Q: What does HSE06 give for an As vacancy near the interface of Al2O3 on As-terminated GaAs(001) (3.6 Å into the GaAs from interface 1, the upper As-terminated (001) face of GaAs against Al2O3, at a site bonded to 4 Ga) (remark: one site in one model; one charge is only metastable; the defect moves or rebonds away from this site; not converged with the cell's size; this method missed its lab check)?
A: The E(-1/-2) − EV, with EV of GaAs is 1.26 eV, the EC − Et (-1/-2, GaAs) is -0.01 eV, the thermodynamic transition level ε(-1/-2) relative to the valence band maximum of amorphous Al₂O₃ is 5.22 eV and the Ec − E(-1/-2), amorphous Al₂O₃ is 0.22 eV.